First-principles data

the LuAl3(0001) surface in P63/mmc, hexagonal (d_slab = 9.2 Å) was studied in DFT (LDA) (remark: doubtful: it includes the strain energy of another functional's geometry), where its surface energy equals 1.5 J/m2. Within WC, the AgAl(11-20) surface in R-3m, rhombohedral (d_slab = 5.8 Å) (remark: doubtful: it includes the strain energy of another functional's geometry) is found to have a surface energy of 1.1 J/m2. The (11-20) surface of InGaSb2 in P3m1 (4.5 Å film) was studied in DFT (LDA), where its surface energy equals 0.4 J/m2. Within DFT (PBE), the Hf2NbN3(0 0 1) surface in Immm, orthorhombic (d_slab = 19.0 Å) (remark: doubtful: it includes the strain energy of another functional's geometry) is found to have a surface energy of 2.7 J/m2. Within r²SCAN+D4, the MgZnO2(1 1 0) surface in P4/mmm, tetragonal (d_slab = 12.7 Å) is found to have a surface energy of 1.1 J/m2. Within SCAN, the Cd2HgS2Te(11-20) surface in P3m1, trigonal (d_slab = 8.6 Å) (remark: doubtful: it includes the strain energy of another functional's geometry) is found to have a surface energy of 0.2 J/m2. the YIn2GaN4(0 1 0) surface in Cm, monoclinic (d_slab = 8.9 Å) was studied in RPBE (remark: doubtful: it includes the strain energy of another functional's geometry), where its surface energy equals 0.9 J/m2. the Ga2CO(11-20) surface in R3m, rhombohedral (d_slab = 6.6 Å) was studied in MACE-MPA-0 (machine-learned potential), where its surface energy equals 0.8 J/m2. Within SevenNet-0 (machine-learned potential), the FeB-type hafnium monosilicide(1 0 0) surface (d_slab = 10.2 Å) is found to have a surface energy of 2.3 J/m2. the NbRuAl2(1 0 0) surface in I-4m2, tetragonal (d_slab = 5.9 Å) was studied in DFT (PBEsol), where its surface energy equals 2.1 J/m2. Within DFT (LDA), the (100) surface of ZrO2 in Pca21 (7.8 Å film) is found to have a surface energy of 1.6 J/m2. Experimentally, ZrO2 (amorphous) has a mean surface energy of 0.5 J/m² (surface in air, drop solution calorimetry). Within SevenNet-0 (machine-learned potential), the InGa2SbAs2(11-20) surface in P3m1, trigonal (d_slab = 8.4 Å) is found to have a surface energy of 0.4 J/m2. the Ga2Al2As3Sb(11-20) surface in R3m, rhombohedral (d_slab = 6.2 Å) was studied in PET-OMat-S (machine-learned potential), where its surface energy equals 0.6 J/m2. Within PET-OMat-S (machine-learned potential), the BeFeNiSi(1 1 0) surface in F-43m, cubic (d_slab = 7.6 Å) is found to have a surface energy of 2.0 J/m2. Within DFT (r2SCAN), the In5P2AsSb2(11-20) surface in R3m, rhombohedral (d_slab = 6.5 Å) is found to have a surface energy of 0.5 J/m2. the In4GaSb5(11-20) surface in R3m, rhombohedral (d_slab = 9.3 Å) was studied in DFT (PBE), where its surface energy equals 0.3 J/m2.